First-principles data

## amorphous phase of As2Se3, reaction As-As + H2O → As-OH + H-As of one molecule with one As-As bond, at one 2.55 Å bond picked as typical, with the attacked As bonded to 2 Se and 1 As, and the leaving As to 2 Se and 1 As at angles of 101° and 103° to the bond, in the product
r2SCAN+rVV10 results
remark: a learned potential made the glass; the attacked bond doesn't fully break
Bader charge of the attacked As: 0.99 e
Bader charge of the leaving As: 0.59 e
Bader charge of the molecule's O: -1.21 e
Bader charge of the transferred H: -0.20 e